Computed values

At the HSE06 hybrid DFT level, a vacant oxygen site next to a lanthanum dopant on a hafnium site in monoclinic HfO2 (charge -2, spin 1/2, on the O site with 3 Hf at a mean 2.08 Å, about C1 symmetry, nucleus: Hf with 6 O at 2.03 to 2.31 Å, 3.24 Å from the atom with the most spin) (remark: hardly checked against measurements for such a metal; the orbital term is left out, and may be large; the isotropic part lacks core polarization) shows an isotropic component of the ¹⁷⁷Hf hyperfine tensor of -27.9 MHz and a ¹⁷⁷Hf anisotropic hyperfine parameter b (A∥ = a + 2b) of -2.64 MHz. According to r²SCAN on HSE06 geometries, Al on Si's site in HfSiO4 [I41/amd] (charge 0, spin 1/2, about Cs symmetry, nucleus: Hf with 8 O at 2.05 to 2.29 Å, 2.2 Å from the atom with the most spin) (remark: a lower, rearranged state exists; the isotropic part lacks core polarization) has an isotropic component of the ¹⁷⁷Hf hyperfine tensor of -13.2 MHz and a ¹⁷⁷Hf anisotropic hyperfine parameter b (A∥ = a + 2b) of -0.69 MHz.